First-principles data

When solid Fe(C8H7F3NOS)2 (C8H7F3NOS has SMILES Cc1nc(C=C([O-])C(F)(F)F)sc1C) (molecular crystal, space group C2/c, 4 formula units per primitive cell) is calculated with rev-vdW-DF2 (remark: this method missed its lab check on differences between like compounds; probably too high, as the crystal has no thermal expansion or disorder), the sublimation entropy at 298 K and 1 bar is 276 J/(mol K).
We ran PBEsol on the band of the symmetric C-H stretch of CH3 bonded to C (2 modes per cell) at the reacting site after the step O-H* + Ru(EtCp)(dmpd) → O-Ru(dmpd)* + EtCpH (dmpd = 2,4-dimethylpentadienyl) on α-cristobalite SiO2(101) with 4.9 single silanols per nm² (1.6 nm² cell) (remark: not checked against measurements; the product may have lower forms; rough, from few k-points) and found that its infrared intensity (per cell, summed over both in-plane directions) is 29 km/mol.
When the boron interstitial in cubic ordered Mg0.75Cd0.25Te (P-43m) (an ordered alloy) is calculated with DD-RSH-CAM (remark: a lower state may be missing; spin-orbit coupling matters here, and is left out; this method missed its lab check), the transition level above valence band (+3/+1) is 1.22 eV, the transition level below conduction band (+3/+1) is 2.14 eV, the transition level above valence band (+1/0) is 2.04 eV, the transition level below conduction band (+1/0) is 1.32 eV, the transition level above valence band (0/-1) is 2.53 eV and the transition level below conduction band (0/-1) is 0.82 eV.
We ran r2SCAN+rVV10 on r2SCAN geometries on an extra Y atom in methyl-doped organosilicate glass (SiCOH) at one CH3 to three Si (charge +1, mean over cells) (remark: not checked against measurements; the glass is a bond-switching model; a lower path may be missing; a saddle is unconfirmed) and found that its barrier to migrate 10 Å from its lowest site is 3.50 eV.
We ran r2SCAN+rVV10 on a shorted metal-ferroelectric-metal structure of Pca2_1 ZrO2(111) with Ru(0001) as top and bottom electrodes (10 cation planes thick, hcp Ru strained to fit the film, abrupt single-domain model, polarization counted from cubic fluorite, planes counted from the interface that the polarization points away from) (remark: not checked against measurements) and found that its mean cation Bader charge in cation plane 1 is 2.58 e, its mean cation Bader charge in cation plane 2 is 2.68 e, its mean cation Bader charge in cation plane 3 is 2.68 e, its mean cation Bader charge in cation plane 4 is 2.68 e, its mean cation Bader charge in cation plane 5 is 2.68 e and its mean cation Bader charge in cation plane 6 is 2.68 e.
When an O atom (of a hydroxyl; neighbours Ga at 1.86 Å (which has 4 O), Zn at 1.97 Å (4 O); H at 1.018 Å; 1.02 Å from the defect) at interstitial H (charge +1; as a hydroxyl; nearest metals Ga at 2.2 Å, Zn at 2.3 Å, Zn at 2.3 Å, Zn at 2.7 Å and Zn at 2.8 Å) in a-In–Ga–Zn–O with cation ratio In:Ga:Zn = 1:3:6 (1 eV broadening, energy scale calibrated to ZnO's measured peak) is calculated with r2SCAN with a full core hole (remark: such values missed their lab check; a learned potential made the glass; includes a lasting rearrangement of the glass), the onset of the O K-edge absorption (where the cross-section reaches 0.25 Mb) is 533.74 eV, the centroid of the O K-edge absorption (over 528 to 548 eV) is 539.71 eV and the peak energy of the O K-edge absorption (the only peak) is 539.2 eV.
We ran r2SCAN on r2SCAN+rVV10 geometries on a C atom (in a molecule with no bond to the surface; bonded to 2 C and 2 Co) of intact adsorbed dicobalt hexacarbonyl tert-butylacetylene on α-Al2O3 (0001) (hydroxylated, bridging OH: 15.3 nm⁻²) (coverage 0.73 per nm²) and found that its Bader charge of C (ground state) is -0.23 e, its Bader charge of C (with the core hole, counting its charge) is -1.22 e and its adsorbate's gain of Bader electrons with the core hole (which overstates the charge transfer) is 0.07.
We ran HSE06 on r2SCAN geometries on an O atom (bonded to 4 In; 3.46 Å from the defect) (the lower in coupling of 2 such) at an O vacancy (charge 0; the missing O was bonded to 2 In and 1 Zn; nearest metals In at 1.5 Å, In at 1.9 Å, Zn at 2.1 Å, Zn at 3.6 Å and In at 3.6 Å) in amorphous indium zinc oxide with an atomic In:Zn ratio of 2:1 (remark: such values missed their lab check; a learned potential made the glass; includes a lasting rearrangement of the glass) and found that its quadrupole coupling C_Q of ¹⁷O is -2.88 MHz.
When an O atom (bonded to 3 In at 2.07 to 2.12 Å) (the lower in coupling of 2 such) in amorphous In-Ga-Zn oxide (In:Ga:Zn = 10:1:1) (defect-free, quenched sample 6) is calculated with r2SCAN with semicore states (remark: such values missed their lab check; a learned potential made the glass; the sign means little, as η is near 1), the quadrupole coupling C_Q of ¹⁷O is -4.91 MHz.
When the complex formed by gold at a substitutional site and boron at a substitutional site in diamond cubic Si (in its lowest form at each charge) is calculated with DD-r2SCAN (remark: the spin is unsure; the pair may not be bound), the relaxation volume (charge -1, Fermi level at the valence band top) is -13.5 Å³, the relaxation volume (charge -1, Fermi level at the conduction band bottom) is -10.8 Å³, the slope of the formation energy with tensile biaxial strain in the (001) plane (charge -1, Fermi level at the valence band top) is 106 meV/%, the slope of the formation energy with tensile strain under uniaxial stress along [110] (charge -1, Fermi level at the valence band top, minimum over orientations) is 41 meV/% and the slope of the formation energy with tensile strain under uniaxial stress along [110] (charge -1, Fermi level at the valence band top, maximum over orientations) is 58 meV/%.
When the band of the umbrella of CH3 bonded to O (one mode per cell) at the reacting site after the step MeOH → OMe* + H* (MeOH dissociates at a bond to H) on Ru(0001), with a quarter layer of O in hcp hollows (2×2) (1.0 nm² cell) is calculated with PBEsol (remark: such values missed their lab check in r2SCAN+rVV10; the product may have lower forms), the harmonic wavenumber is 1371 cm-1.
We ran transition-state theory on HSE06-D3(BJ)//r2SCAN+rVV10 on the reaction O-In(acac)2* + H2O → O-In(OH)(acac)* + Hacac (co-reactant's ligand exchange; following O-H* + In(acac)3 → O-In(acac)2* + Hacac; the grafted In is bonded to one O and two OH of the surface) on hydroxylated (010) surface of β-Ga2O3 with terminal and bridging OH densities of 5.8 and 5.8 nm⁻², respectively (1.37 nm² cell) (remark: r2SCAN+rVV10 missed its lab check on barriers; a higher saddle may lie on the way; a lower path may exist; the barrier may be largely the molecule's release from another site; the reference surface relaxed to a lower form) and found that its log10 of the rate of crossing the barrier in s⁻¹ (from the gas at 1 Torr, per free site, 100 °C) is -9.4, its log10 of the rate of crossing the barrier in s⁻¹ (from the gas at 1 Torr, per free site, 200 °C) is -7.1, its log10 of the rate of crossing the barrier in s⁻¹ (from the gas at 1 Torr, per free site, 300 °C) is -5.5, its log10 of the rate of crossing the barrier in s⁻¹ (from the gas at 1 Torr, per free site, 400 °C) is -4.5, its log10 of the rate constant of crossing the barrier in s⁻¹ (from the adsorbed state, 100 °C) is -8.6 and its log10 of the rate constant of crossing the barrier in s⁻¹ (from the adsorbed state, 200 °C) is -4.1.
When Sc on Ta's site in Ta3N5 (Cmcm) (on the 4c site with 6 N neighbours at a mean 2.08 Å, with the pure elements as reservoirs) is calculated with HSE06 (remark: a hybrid suits this metal reservoir poorly; not checked against measurements), the formation energy with Fermi level at valence band top (charge +3) is -1.85 eV and the formation energy with Fermi level at valence band top (charge +2) is -1.08 eV.
We ran LAK on r2SCAN geometries on BP (F-43m) with C on 6.25% of the B sites (2.7×10²¹ cm⁻³) (periodic array of neutral dopants, at the undoped r2SCAN lattice, no spin-orbit coupling) (remark: not checked against measurements) and found that its shift of the valence band edge on doping (aligned at the host's cores) is -0.148 eV, its spectral weight kept by the valence band edge is 97 %, its share of the valence band edge on C is 2.2 %, its shift of the conduction band edge on doping (aligned at the host's cores) is -0.233 eV, its spectral weight kept by the conduction band edge is 89 % and its share of the conduction band edge on C is 6.7 %.
We ran LAK with a full core hole on r2SCAN geometries on the O atom (of those within 4 Å) whose 1s level changes most at an O vacancy (charge +2) in amorphous InGaZnO4 of low density (5.53 g/cm³) (remark: such values missed their lab check; a learned potential made the glass; some sites include a lasting rearrangement of the glass) and found that its onset of the O K-edge absorption (where the cross-section reaches 0.25 Mb, with 1 eV broadening, calibrated to ZnO's measured peak, mean over 33 sites) is 531.69 eV, its onset of the O K-edge absorption (where the cross-section reaches 0.25 Mb, with 1 eV broadening, calibrated to ZnO's measured peak, lowest of 33 sites) is 530.29 eV, its onset of the O K-edge absorption (where the cross-section reaches 0.25 Mb, with 1 eV broadening, calibrated to ZnO's measured peak, highest of 33 sites) is 533.13 eV, its scatter (1σ) of the onset of the O K-edge absorption (over 33 sites) is 0.72 eV, its onset of the O K-edge absorption (where the cross-section reaches 0.25 Mb, with 1 eV broadening, calibrated to ZnO's measured peak, mean over the 3 sites where it's bonded to 1 Ga and 3 Zn) is 532.30 eV and its onset of the O K-edge absorption (where the cross-section reaches 0.25 Mb, with 1 eV broadening, calibrated to ZnO's measured peak, mean over the 5 sites where it's bonded to 2 In and 1 Ga) is 531.28 eV.
We ran r2SCAN+rVV10 on a bilayer of GaSe-type GaInS2 (S-Ga-In-S from the bottom) on PtSe2 sliding from AbC AbbA to AbC BccB stacking (sites lettered from the bottom, anions in capitals, strained to a common lattice) (remark: not checked against measurements; the shear stress is rough) and found that its peak interlayer shear stress (out of AbC AbbA stacking) is 378 MPa.